DFT results

Calculations on AlMe2Cl adsorbed on bare RuAl(110) (coverage 1.00 per nm², intact) with r2SCAN+rVV10 (remark: this method missed its lab check; counts from the monomer, though the vapour can be largely dimers; at best metastable, as a reacted form is lower in r2SCAN+rVV10) yield an E_ad (negative values indicate attraction to the surface) of -2.22 eV.

With r²SCAN, we obtain for an O atom (bonded to 1 Ga and 2 Zn; 3.81 Å from the defect) at interstitial H (charge -1; as a hydroxyl; nearest metals Zn at 2.5 Å, In at 2.6 Å, Zn at 2.6 Å, In at 3.0 Å and Zn at 3.0 Å) in a-InGaZnO4 (low density, 4.75 g/cc) (remark: not checked against measurements; a learned potential made the glass; it may ionize in a larger cell; metals trap two of the electrons, and in HSE06 such forms are almost never as stable as charge +1; without the cell's charged background, about 0.2 eV higher per unit of positive charge; with the core hole its sign may differ) an initial-state ΔBE(O 1s) vs. the O mean in the defect-free film of 0.01 eV and an initial-state oxygen 1s core-electron binding energy minus that of the same atom without the defect of 0.23 eV.

With r2SCAN-D4/SMD//B3LYP-D4, we obtain for the aqueous cleavage of the Si-N bond of Si(NHSiH3)2F-NHSiH3 (a cluster model of silicon nitride) by water (helped by H3PO4) (3 further explicit waters, etchant at 1 mol/L, associative path) (remark: this method missed its lab check) a Gibbs energy change from the isolated reactants to the fourth transition state (silicon–oxygen bond formation) at 25 °C of 32.8 kJ/mol, a Gibbs free energy of the fourth intermediate (adduct) relative to the separated reactants at 25 °C of 4.9 kJ/mol, a free energy ΔG at 25 °C of transition state 5 (transfer of hydrogen) relative to the free reactants of 0.7 kJ/mol, a Gibbs free energy at 25 °C of adduct intermediate Int5 referenced to the infinitely separated reactants of -8.0 kJ/mol, a Gibbs energy of the sixth transition state relative to the separated reactants (Si-O breaks and H transfer, 25 °C) of 27.8 kJ/mol and a free-energy change for forming the sixth intermediate (adduct) from the separated reactants at 25 °C of 8.1 kJ/mol.

With r2SCAN+rVV10, we obtain for HF adsorbed on α-quartz SiO2(0001) with 9.7 × 10¹⁴ geminal silanols per cm² (adsorbed without dissociation, 0.70/nm²) an adsorbate net charge from Bader analysis of -0.03 e and a VL shift upon adsorption of 0.20 eV.

Calculations on interstitial Cl in 2H-WS2 in P63/mmc with HSE06 (remark: a lower state may be missing; this method missed its lab check) yield a maximum stable charge state of 1 e and a q_min (lowest stable charge state) of -1 e.

Calculations on the AlI3 + CuI → AlI4 + Cu reaction with all species adsorbed on Al-terminated θ-CuAl2(001) with RPBE//rev-vdW-DF2 (remark: this method puts whole depositions too far uphill; an adsorbate has partly split; the surface itself rearranges) yield a reaction energy E_rxn, non-interacting separate adsorbates of 0.65 eV.

With GGA-PBEsol, we obtain for grain-boundary diffusion of H along the (10-11)[1-210] symmetric tilt boundary of hcp Ru (remark: the same calculation in r2SCAN missed its lab check) a segregation energy relative to the most stable site in bulk Ru (negative = favourable) of -0.07 eV.

With r²SCAN, we obtain for the B-S pair (BSi–SSi) in silicon (Si) (charge state 0, C_3v symmetry) a mean bond length d_B–Si from the defect B to its 3 nearest Si atoms (64-atom host supercell, 1×1×1 k-mesh) of 2.023 Å, a mean bond length d_S–Si from the defect S to its 3 nearest Si atoms (64-atom host supercell, 1×1×1 k-mesh) of 2.337 Å and a net integrated spin magnetization of 1 μB.

With one-shot HSE06 on r2SCAN+rVV10 orbitals and geometries, we obtain for a free-standing ZrO2 slab (parent phase: polar orthorhombic Pca21, orientation: (011), cation layers: 8) (polar axis ∥ c, double-sided HCl adsorption at 1 per 38 Å² per face) (remark: not checked against measurements; includes the effect of the field from its faces' net charge; it may have no barrier to the lower form; only metastable) a surface excess energy per unit area relative to the parent crystal and gaseous HCl at 0 K, averaged over both sides of 0.647 J/m² and an E_form from bulk monoclinic P21/c and free molecular HCl at 0 K of 253.3 meV per cation.

Calculations on the gas-phase ligand exchange SiCl(CH3)3 + BH3 → SiH(CH3)3 + BH2Cl with CCSD(T)//ωB97X-D3(BJ) (remark: not checked against measurements) yield an enthalpy change of the reaction at 298 K of 14.9 kJ/mol.

Calculations on BuOH adsorbed on hydroxylated α-Al2O3(0001), with 15.3 bridging OH per nm² (adsorbed without dissociation, 0.73/nm²) with r2SCAN+rVV10 yield a r_min(H···O), hydrogen bond O–H···O with adsorbate as H donor of 1.65 Å and a maximum change in O–H bond length upon adsorption of 0.036 Å.

Calculations on a single Mo adatom on Ir(111) under 1.5% of biaxial compression with r2SCAN+rVV10 (remark: not checked against measurements) yield a minimum activation energy for surface diffusion by hopping of 0.527 eV.

With GGA-PBEsol, we obtain for anatase TiO2:Y,Li (2 Y replacing Ti, 2 interstitial Li, 8-formula-unit cell) (space group P-1, lowest-energy configuration sampled, fully relaxed at zero pressure, a ≤ b in the parent anatase frame) (remark: the same calculation in PBEsol on the r2SCAN+rVV10 structure missed its lab check; the anatase cell is partly reconstructed) an electronic dielectric constant along a of 5.81, a high-frequency relative permittivity ε_∞ in the b direction of 5.42 and an ε_∞ along c of 5.22.

Calculations on gaseous AsH2Br (name: bromoarsine) with PBE0-D3(BJ)//ωB97X-D3(BJ) yield a first vertical ionization energy of 9.83 eV.

Calculations on the O-P pair (ON–PSi) in β-silicon nitride (charge +1, spin 1/2, on the N site with 3 Si at a mean 1.73 Å, about Cs symmetry, nucleus: O with 2 Si at 1.65 Å, part of the defect, 3.04 Å from the atom with the most spin) with r2SCAN on HSE06 geometries (remark: this charge is never the stable one) yield a ¹⁷O C_Q of -5.37 MHz and a Voronoi spin population of the atom of -0.001 electrons.

Calculations on a neutral Li atom interacting with a neutral Al atom in vacuum (in the lowest electronic state located) with scalar-relativistic r2SCAN yield a relative energy E_rel of the second-lowest vs. the lowest electronic configuration found at 1.6 Å of 0.82 eV, a relative energy E_rel of the second-lowest vs. the lowest electronic configuration found at 1.8 Å of 0.26 eV, a relative energy E_rel of the second-lowest vs. the lowest electronic configuration found at 2 Å of 0.15 eV and a relative energy E_rel of the second-lowest vs. the lowest electronic configuration found at 2.2 Å of 0.45 eV.

Calculations on the Pt(001)/P4mm-BaTiO3(001)/Pt(001) junction in short circuit (17 cation planes thick, ending in BaO, at -3% biaxial strain, fcc Pt strained to fit the film, single domain) with r2SCAN+rVV10 (remark: not checked against measurements; an interface reacted) yield an out-of-plane polarization of the mid-film structure, evaluated at zero field of 54.5 μC/cm2, a D at the film center of 54.9 μC/cm2 and a mid-film ε_⊥ (vs. bulk clamped to the film's in-plane lattice) of 0.4 %.

With ωB97M-V//PBE0-D3(BJ) in PySCF, we obtain for the gas-phase reaction SiHCl3 → SiCl2 + HCl (remark: not checked against measurements) a reaction enthalpy Δ_rH at T = 298 K of 223.2 kJ/mol.

Calculations on gaseous Co(CO)(NO)(NCMe) (name: (acetonitrile)(carbonyl)(nitrosyl)cobalt) with ωB97M-V//ωB97X-D3(BJ) (remark: not checked against measurements; spin-contaminated; the ion is at best metastable) yield an electron affinity E(optimized neutral) − E(optimized anion) of 0.25 eV and a first VDE of the corresponding monoanion of 0.48 eV.

With PBEsol ΔSCF on r2SCAN+rVV10 geometries, we obtain for a Cl atom (bonded to Mo; one of 2 alike) of intact adsorbed MoO2Cl2 on fluorinated monoclinic HfO2(-111) with a surface F density of 18.3 × 10¹⁴ cm⁻² (adsorbed at a surface density of 0.76 × 10¹⁴ per cm²) (remark: its lab check passed, but had no case like this; the surface is metastable, as it has a lower form; a bond of the surface opens) a Cl 2p3/2 core ionization energy (relative to the vacuum level of the surface with no adsorbate, calibrated using one experimental peak) of 206.06 eV.

Calculations on the reaction H* + H* → H2(g) (recombinative desorption) at the two atoms of one dimer (Si-H and Si-H) on Si(001)-(2×1):H with one As atom at the nearest non-bonded equivalent top-layer site to the reaction site (As left uncapped by H, simulation cell 2.36 nm² in area) with RPBE//r2SCAN+rVV10 (remark: r2SCAN+rVV10 missed its lab check on barriers) yield an activation barrier of 2.53 eV and an E_a,rev (from adsorbed products) of 0.67 eV.

Calculations on the O atom (of those within 4 Å) whose 1s level changes most at an O vacancy holding two H (charge 0) in indium gallium oxide (amorphous, 1 In per 1 Ga) with LAK on r2SCAN geometries (remark: such values missed their lab check; a learned potential made the glass; some sites include a lasting rearrangement of the glass) yield a site-averaged magnitude of C_Q for ¹⁷O (4 sites) of 3.27 MHz, an unsigned ¹⁷O QCC (C_Q), min. over 4 sites of 2.81 MHz, a ¹⁷O C_Q magnitude (max of 4 sites) of 3.76 MHz and a 1σ spread in the magnitude of C_Q(¹⁷O) across 4 sites of 0.50 MHz.

With CCSD(T)//ωB97X-D3(BJ), we obtain for gaseous RhHCl (name: chlorohydridorhodium) (remark: not checked against measurements) a first vertical ionization energy of 9.33 eV, an IE_ad (rearranged cation structure) of 8.08 eV, a VEA of 1.69 eV and an electron affinity E(optimized neutral) − E(optimized anion) of 2.20 eV.

Calculations on an ordered monolayer of the phosphonic acid C2H7O3P (R-PO(OH)2 → RPO3H* + ½ H2, R = ethyl) on clean Co(0001) single-crystal surface (3.17 molecules/nm², 1 per cell) with rev-vdW-DF2 (remark: not checked against measurements) yield a SAM formation energy per molecule vs the unfunctionalized surface and gas-phase precursor (negative if exothermic) of -1.74 eV, a ΔE_rxn per unit area (vs uncoated surface + gas, negative if exothermic) of -5.5 eV/nm² and a surface work function prior to functionalisation of 5.23 eV.

Calculations on CH2NH2* → CH2* + NH2* on Mo(110) with harmonic transition-state theory on RPBE//rev-vdW-DF2 yield a log10 k_fwd (s⁻¹) at 200 °C of 5.5, a log10 k_fwd (s⁻¹) at 300 °C of 6.9, a log10 k_fwd (s⁻¹) at 400 °C of 7.8 and a log10 of the site-normalized backward rate constant in s⁻¹ at unit coverages, 300 °C of -2.5.

Calculations on a neutral B atom interacting with a neutral Re atom in vacuum (CM-frame energies, classical scattering off the repulsive wall of the lowest electronic state found) with scalar-relativistic r2SCAN (remark: not checked against measurements) yield a cross section for momentum transfer at an energy of 100 eV of 2.51 Å², a cross section for momentum transfer at an energy of 300 eV of 1.48 Å², a cross section for momentum transfer at an energy of 1000 eV of 0.715 Å² and a cross section for momentum transfer at an energy of 3000 eV of 0.327 Å².

With HSE06, we obtain for a Mn-for-C substitution in 4H-SiC in P6_3mc (4H structure, Mn relaxed from the quasi-cubic C site to an interstitial-like position next to the vacancy, defect charge +2, 3 unpaired spins) (remark: from a small supercell, whose images affect the defect strongly) a shortest Mn–C distance among the neighbors of Mn and of its initial site of 2.08 Å, a stretching constant k(Mn–C) for the nearest C among atoms neighboring Mn or its starting site of 7.0 eV/Å², a Mn–C distance for the 2nd to 3rd nearest C atoms among the neighbors of Mn and of its initial site of 2.10 Å, a k_stretch(Mn–C) for the 2nd–3rd nearest C neighbouring Mn or its starting site of 6.2 eV/Å², a d(Mn–Si) for the 3 closest Si neighboring Mn or its starting site of 2.20 Å and a Mn–Si bond-stretching force constant k (3 closest Si among the neighbours of Mn and of its original site) of 12.5 eV/Å².

With RPBE//r2SCAN+rVV10, we obtain for an inhibitor layer of FC6H4NH2 (bound by FC6H4NH2 → C6H5NF* + ½ H2) on bare Cu(111) (1.48 nm² cell) (remark: r2SCAN+rVV10 missed its lab check on layers' densities and losses; the full layer is unfavourable at 200 °C and 100 Pa) a saturated surface coverage, with filling stopped when sites run out or the energy gain per further molecule is more than 0.5 eV below that of the first of 4.0 molecules per nm².

With r2SCAN+rVV10, we obtain for the 180° domain wall on (10-10) in wurtzite ZnO (the zigzag inversion boundary IDB*, at +4% biaxial strain across the polar axis) a d_mean(Zn) inside a domain of 1.996 Å, a mean Zn bond length at the domain wall of 1.999 Å and an average Zn bond length at the saddle point of domain-wall motion of 2.015 Å.

With r2SCAN-D4//PBE0-D3(BJ), we obtain for the gas-phase reaction SiH3(NCO) → SiH2 + HNCO (remark: not checked against measurements; the saddle lies below the separated products) an enthalpy of activation, ΔH‡, at T = 298 K for one step of 310.8 kJ/mol.

Calculations on AlF2I* → AlF2* + I* on the Al-terminated Al3Ta(110) surface with rev-vdW-DF2 (remark: this method puts whole depositions too far uphill) yield a reaction energy E_rxn, non-interacting separate adsorbates of 0.52 eV.

Calculations on an O atom (bonded to 2 In, 1 Ga and 1 Zn; 3.15 Å from the defect) at an O vacancy (charge +2; the missing O was bonded to 2 In and 2 Zn; nearest metals In at 2.0 Å, Zn at 2.4 Å, In at 2.7 Å, Zn at 2.8 Å and In at 3.4 Å) in amorphous In-Ga-Zn oxide (In:Ga:Zn = 4:1:1) with HSE06 on r2SCAN geometries (remark: such values missed their lab check; a learned potential made the glass; includes a lasting rearrangement of the glass) yield a nuclear quadrupole coupling constant C_Q of ¹⁷O of -1.17 MHz.